Simulation summary

* rhombohedral La$_{2}$CoSn (R3m), -1.6% biaxial strain in the (11-20) plane: r2SCAN volume per atom 25 Å³ per atom
* orthorhombic SrCu$_{3}$S$_{2}$O$_{2}$ (Amm2): WC (remark: doubtful: it relaxed to a cell whose proportions differ from the given one's by over 8%) volume per atom 17 Å³ per atom